{"formula": "RbNiIrCl6 (rubidium nickel iridium chloride)", "sg": "P312, No. 149", "xc": "r2SCAN+U+rVV10", "effective density of states at the valence band edge at 300 K [per cm³]": 7.1e+20, "valence-band separation Ev1 − Ev2 within the VBM spin channel [eV]": 0.01, "magnitude of the VBM offset between spin channels [eV]": 0.01}
{"formula": "Rb3YNp2S6", "sg": "C2/m", "xc": "r2SCAN+rVV10", "effective density of states at the valence band edge at 300 K [per cm³]": 5.3e+19, "valence-band separation Ev1 − Ev2 within the VBM spin channel [eV]": 0.00, "magnitude of the VBM offset between spin channels [eV]": 2.12}